Calculated properties

aqueous cleavage of the Si-O bond of Si-OH at a corner of the cage Si4O6, whose other corners bear H (a cluster model of SiO2) by water (helped by H3PO4), 3 further explicit waters, etchant at 1 mol/L, associative path by ωB97M-V/SMD//B3LYP-D4 (remark: this method missed its lab check; a structure keeps a stray imaginary mode) -> Gibbs free energy of the second intermediate (adduct) relative to the separated reactants at 25 °C 58.9 kJ mol⁻¹
HCl-induced splitting of In(OH)2(H2O)-SbH2 (InSb model cluster) at its In–Sb bond under aqueous conditions, 3 further explicit waters, etchant at 1 mol/L, its parts already together, a path on which the metal first binds the new group by r²SCAN-D4/SMD//B3LYP-D4 (remark: this method missed its lab check; includes the metal's uptake of water; the metal may hold too few waters) -> free energy of intermediate 2, with the bond unbroken and a new non-aqua ligand on the metal centre, relative to the isolated reactants at 25 °C 1.6 kJ mol⁻¹